Computed values

| formula | symmetry | method | density [g/cm3] | mean distance to the closest neighbouring atom [angstrom] | lattice constant a [angstrom] | length of lattice vector c [angstrom] | mean bond length between the Sn site and its 6 nearest neighbours [angstrom] |
|---|---|---|---|---|---|---|---|
| Sn5S4Se | R-3m | DFT-r2SCAN | 5.312 | 2.918 | 4.138 | 50.64 | 2.926 |